DFT results

- bare Ru(0001) versus amorphous SiO2 with 4.1 OH per nm², initial uptake of AlCl3 after the inhibitor aniline (100 Pa; a full layer wherever it stays), precursor at 10 Pa: transition-state theory on optB88-vdW//r2SCAN+rVV10 (no better than guessing on published processes) (remark: r2SCAN+rVV10 missed its lab check on sticking probabilities; first steps on ideal surfaces, not a film's selectivity; one patch of a glass that a learned potential made; the reference surface relaxed to a lower form; the slab has a lower form; this approach missed its lab check on selectivity; uptake on Ru(0001) may be too high; uptake on SiO2 may be too high) log10 of the ratio of the uptake rate on Ru(0001) to that on SiO₂ at 150 °C 0.0, log10 of the ratio of the uptake rate on Ru(0001) to that on SiO₂ at 250 °C 0.0, log10 of the ratio of the uptake rate on Ru(0001) to that on SiO₂ at 350 °C 0.0